SiClN(CH3)2* → SiN(CH3)2* + Cl* on Si-terminated HfSi(210) (b < c < a) by RPBE//rev-vdW-DF2 (remark: not checked against measurements) → surface reaction energy ΔE, each adsorbate in its own cell -0.26 eV
gaseous MgCp2(OH2)⁻, doublet, rearranged, anion of: aquabis(cyclopentadienyl)magnesium by ωB97X-D3(BJ) (remark: more diffuse functions might bind the anion more) → Mg partial atomic charge (Hirshfeld) 0.38 e, Hirshfeld spin population on the Mg atom 0.20
4H-SiC (space group P6_3mc, no. 186), Ti–S complex (Ti(Si)–S(C)), 4H polytype, charge 0, spin 1, on the quasi-cubic site of C and the quasi-cubic site of Si, about C3v symmetry, nucleus: S with 3 Si at 2.16 to 2.17 Å and 1 Ti at 2.31 Å, part of the defect, 2.31 Å from the atom with the most spin by PBEsol on HSE06 geometries (remark: the isotropic part lacks core polarization) → isotropic ³³S hyperfine constant -9.55 MHz, ³³S axial hyperfine coupling constant b (where A∥ = a + 2b) -0.09 MHz
Mo(110), with half a layer of O in threefold hollows (2×1), one impact of a neutral 35 eV Ar atom, incident along the normal, aimed at a point 0.1 Å from the middle of the widest gap between the top atoms, on a line that passes 1.57 Å from Mo 0.1 Å below the top and 1.60 Å from Mo 0.1 Å below the top, slab at 0 K by r2SCAN molecular dynamics (remark: one trajectory, not a mean) → total kinetic energy of the atoms remaining at the end of the 383 fs trajectory 7.29 eV, ΔE_pot(t_end = 383 fs) 13.27 eV, energy extracted by the damping forces emulating the rest of the solid over the whole 383 fs run 9.84 eV
amorphous InZnO_x (In/Zn = 1/1), O atom (bonded to 1 In and 3 Zn; 3.13 Å from the defect) at an O vacancy (charge 0; the missing O was bonded to 4 In; nearest metals In at 1.4 Å, In at 2.0 Å, In at 2.4 Å, In at 2.5 Å and Zn at 3.3 Å) by r²SCAN (remark: such values missed their lab check; a learned potential made the glass) → C_Q(¹⁷O) -1.52 MHz, electric field gradient asymmetry parameter 0.24
H_i in a-In-Zn-O (In:Zn = 1:3), 153-atom sample no. 7, Fermi level at the conduction band minimum, against ½H2 by HSE06 (relaxed in HSE06) (remark: a learned potential made the glass; the activation energy is too high, to judge by measurements) → ΔEf(min) + ΔEm(long-range) for charge state +1 -0.10 eV
a 5-atom Pd cluster on bare RuO2(110), lowest form found, unreacted with the surface by r2SCAN+rVV10 (remark: this method missed its lab check; the slab's magnetism may be an artefact) → island binding energy per atom with respect to well-separated adatoms (> 0 if bound) 0.85 eV, energy required to detach a single atom from the cluster onto the bare surface as an isolated adatom 1.45 eV, average binding energy per atom of the supported cluster, free-atom reference (positive = bound) 3.46 eV, ΔE of fission into supported clusters of size 3 and 2 2.02 eV
V_O + H near the interface of amorphous SiO2 on beta-Ga2O3(-201), 1.0 Å into the β-Ga2O3 from interface 1 by r²SCAN (remark: one site in one model; the passivant doesn't stay bonded at the defect; an unsure charge correction; its depth differs with its charge; the same calculation in HSE06 missed its lab check) → (+3/+1) charge transition level above the VBM of β-Ga2O3 1.90 eV
the aqueous cleavage of the Mo-O bond of MoO2(OH)-OMoO2OH (a cluster model of MoO3) by water, 1 further explicit water, in pure water, hydrolysis by ωB97M-V/SMD//B3LYP-D4 (remark: this method missed its lab check; the metal has fewer neighbors than in many solids, so may react far more easily than its film; the metal may hold too few waters; ωB97M-V's barriers on metals are below measured ones; forms with a further bridge, which can be much lower, were left out) → gas-phase electronic term ΔE‡_gas of the Gibbs energy of activation at 25 °C -5.5 kJ/mol, continuum solvation contribution to the Gibbs energy of activation at 25 °C 51.8 kJ/mol, vibrational zero-point term in the activation Gibbs energy at T = 25 °C -12.0 kJ/mol, thermal correction to ΔH‡ at 25 °C (ZPE not included) -3.9 kJ/mol, entropy correction (-TΔS) to the Gibbs activation energy at 25 °C 6.3 kJ/mol
AlRh (space group Pm-3m, no. 221), Ag substituting for Rh (Ag(Rh)), rich limits set by the pure elements or spontaneous vacancies, ignoring other compounds by PBEsol on r2SCAN geometries (remark: not checked against measurements) → defect formation energy of dissolved Ag, Rh-rich chemical potentials, bulk Ag reference 2.66 eV, defect formation energy of dissolved Ag, Al-rich chemical potentials, bulk Ag reference 0.73 eV
the gas-phase protolysis TiI4 + PH3 → Ti(PH2)I3 + HI by ωB97M-V//ωB97X-D3(BJ) → Eckart-barrier tunneling enhancement factor at the highest saddle point at 100 °C 1.3, Eckart-barrier tunneling enhancement factor at the highest saddle point at 200 °C 1.2, Eckart-barrier tunneling enhancement factor at the highest saddle point at 300 °C 1.1, Eckart-barrier tunneling enhancement factor at the highest saddle point at 400 °C 1.1
TiSi2O6 in the amorphous state, one Xe atom, at one cell's bottleneck, in a ring of 4 Ti, 4 Si and 8 O atoms, centred 1.49 Å from the nearest atom of the undisturbed glass, closest contact Xe to O 2.76 Å by r2SCAN on r2SCAN+rVV10 geometries (remark: not checked against measurements; a learned potential made the glass; bonds of the glass change) → overall permeation barrier along the optimal minimum-energy path (MEP) through the glass, referenced to the isolated gas species 3.35 eV
MoP (space group P-6m2), Sc on Mo's site, rich limits set by the pure elements or spontaneous vacancies, ignoring other compounds by optB86b-vdW on r2SCAN geometries (remark: not checked against measurements) → defect formation energy of dissolved Sc, Mo-rich chemical potentials, bulk Sc reference -0.70 eV, defect formation energy of dissolved Sc, P-rich chemical potentials, bulk Sc reference -2.07 eV
(101) surface of α-cristobalite SiO2 with a single-silanol density of 4.9 nm⁻², O atom (in a molecule with no bond to the surface; bonded to C and P; one of 3 alike) of intact adsorbed PO(OMe)3, coverage 0.61 per nm² by HSE06 ΔSCF on r2SCAN+rVV10 geometries (remark: its lab check passed, but had no case like this) → O 1s core-level binding energy (CLBE, from the surface's pre-adsorption vacuum level, aligned to one measured peak) 539.34 eV, O 1s chemical shift referenced to the substrate's own O 1s line 1.39 eV
MgO, Au substituting for Mg (Au(Mg)), net spin 1 μB at charge 0 and 0 μB at charge -1 by DD-r2SCAN (remark: such values missed their lab check) → photon energy of vertical emission on electron capture at charge 0, if radiative 2.57 eV, vertical photoionisation energy for electron release from charge state -1 5.53 eV, classical (Franck-Condon) emission energy for radiative hole capture at charge -1 3.09 eV, vertical optical ionization energy, hole to the valence band, initial charge state 0 6.05 eV
Mg/Hf co-substituted wurtzite-type AlN with cation fractions x_Mg = 25% and x_Hf = 25% and the dopants segregated into completely filled [0001] columns, stress-free, Al24Mg12Hf12N48 cell, single domain by r²SCAN (remark: not checked against measurements) → piezoelectric stress constant e33 2.96 C/m2, piezoelectric stress constant e31 -0.81 C/m2, piezoelectric stress constant e15 -0.19 C/m2, thin-film piezoelectric stress constant e31,f (clamped) -2.55 C/m2